{"formula": "KGaF4", "sg": "I-4m2", "case": "In substituting for Ga, 1 in 5", "xc": "GGA-PBEsol", "substitution energy [eV]": 0.72}
{"formula": "InGa3Se2S2", "sg": "P3m1, trigonal", "xc": "HSE06@PBE", "calculated widest gap near the Fermi level [eV]": 1.426, "calculated gap between filled and empty levels [eV]": 1.426}
{"formula": "RhCuAl4(100)", "sg": "I422, tetragonal", "case": "d_slab = 9.1 Å", "xc": "GGA-PBE", "surface energy [J/m²]": 1.45}
{"formula": "SrAlSi", "sg": "P-6m2, hexagonal", "case": "gallium on the silicon site, 1/8 substitution", "xc": "GGA-PBEsol", "substitution energy [eV]": 0.05}
{"formula": "LuInO3(100)", "sg": "C2/m, monoclinic", "case": "d_slab = 17.5 Å", "xc": "GGA-PBE", "mean distance to the nearest neighbour [Å]": 2.149, "distance between the film's outermost nuclei [Å]": 16.09, "shortest distance between two atoms [Å]": 2.058}
{"formula": "HfZrCu(100)", "sg": "I4mm, tetragonal", "case": "d_slab = 6.3 Å", "xc": "r²SCAN+SOC", "density of states within about 0.2 eV of the Fermi level [states/eV per atom]": 1.098}
{"formula": "Mg2ZnSi3N6", "sg": "Cm", "xc": "GGA-PBE", "formation energy [eV per atom]": -0.69}
{"formula": "Sn3GeS4Se4", "sg": "P-3m1", "case": "neutral Sn vacancy (next to 3 S and 3 Se), 36-atom cell, from the pure elements", "xc": "SevenNet-0+D3(BJ) (machine-learned potential)", "remark": "doubtful", "formation energy [eV]": 2.03}
{"formula": "LaRhSi3", "sg": "I4mm, tetragonal", "xc": "r²SCAN", "remark": "doubtful: the average over energy may be far from the value at the Fermi level itself, and can even change the other way", "density of states within about 0.4 eV of the Fermi level [states/eV per atom]": 0.313}
{"formula": "B2 MgSc(110)", "case": "d_slab = 7.6 Å", "xc": "SevenNet-0 (machine-learned potential)", "surface energy [J/m²]": 0.82}
{"formula": "MgCdSi2As4", "sg": "I-4", "xc": "r²SCAN", "mean electronic relative permittivity": 9.947, "long-wavelength refractive index (mean over directions)": 3.154}
{"formula": "Pt2GeSi(100)", "sg": "Pmn21, orthorhombic", "case": "d_slab = 7.3 Å", "xc": "GGA-PBEsol", "surface energy [J/m²]": 1.53}